First-principles data

Calculations on AgAlGeS4 (space group P1) with mBJ yield a mean electron effective mass of 1.99 electron masses.
Calculations on InGa3Al2N6 (space group R3) with PBEsol+D3 yield a mean electron effective mass of 0.20 electron masses.
Calculations on Cu2InAlS2Se2 (space group P1) (at 6 GPa) with PBEsol+D3(BJ) yield a mean electron effective mass of 0.13 electron masses.
Calculations on CdCoC4N4Se4 (space group I-4) with HISS yield a mean electron effective mass of 1.29 electron masses.
Calculations on ordered Cd0.125Hg0.125Zn0.75Te (space group Cm, #8) (+3% uniaxial strain along [010], other dimensions held) with PBEsol yield a mean electron effective mass of 0.06 electron masses.
Calculations on C4H4N8 (space group P21/c, #14) (at 2 GPa) with r²SCAN+D3(BJ) yield a mean electron effective mass of 1.43 electron masses.
Calculations on BaHfPb2O6 (space group F-43m) with r²SCAN+rVV10 yield a mean electron effective mass of 0.37 electron masses.
With HSE06, we obtain for strontium tin oxide (space group Imma, #74) (+3.6% uniaxial strain along [010], other dimensions held) a mean electron effective mass of 0.30 electron masses.
Calculations on C4H3OsO4P (space group Cc) with AK13 (remark: doubtful) yield a mean electron effective mass of 6.39 electron masses.
Calculations on Rb2PbCl4 (space group C2/m, #12) with mTASK (remark: doubtful) yield a mean electron effective mass of 1.01 electron masses.
Calculations on ordered Ba0.5Sr1.5Mg2Bi2S (space group Amm2, #38) with r2SCAN yield a mean electron effective mass of 0.12 electron masses.
With LDA, we obtain for BaPbO2 (space group P4/mmm, #123) a mean electron effective mass of 0.13 electron masses.
With PBEsol, we obtain for LuAgS2 (space group I41md, #109) a mean electron effective mass of 0.24 electron masses.
Calculations on MgVO3 (space group Cmcm, #63) (+1.6% biaxial strain in the (100) plane) with r2SCAN yield a mean electron effective mass of 2.31 electron masses.
Calculations on chalcopyrite CuBSe2 (space group I-42d, #122) (at 12 GPa) with MS-PBEl yield a mean electron effective mass of 0.40 electron masses.
Calculations on AlB4N5 (space group I-4m2) with LDA yield a mean electron effective mass of 0.50 electron masses.
With PBEsol, we obtain for AgGaTe2 (space group I-42d) (remark: doubtful: the gap is so narrow that the bands may be inverted) a mean electron effective mass of 0.03 electron masses.
With r²SCAN+D3(BJ), we obtain for C2H6Mg (space group P21/c, #14) (on the lattice of C2H6Zn) a mean electron effective mass of 0.53 electron masses.
With r²SCAN+D3(BJ), we obtain for ordered InGaS0.5Se2.5 (space group Cm, #8) (remark: doubtful) a mean electron effective mass of 0.30 electron masses.
Calculations on BaYSe2F (space group P4/mmm, #123) with GLLB-SC yield a mean electron effective mass of 0.37 electron masses.
Calculations on Ca2PtO4 (space group Cmmm, #65) (at 6 GPa) with r2SCAN yield a mean electron effective mass of 1.16 electron masses.
With r²SCAN+D3(BJ), we obtain for carbon dioxide (space group Pbcn, #60) a mean electron effective mass of 0.71 electron masses.
With MS-B86bl, we obtain for Ag2ScAlO4 (space group R-3m) a mean electron effective mass of 0.52 electron masses.
Calculations on C4H4I2HgN2 (space group C2/c, #15) with r²SCAN+D3(BJ) (remark: doubtful) yield a mean electron effective mass of 0.68 electron masses.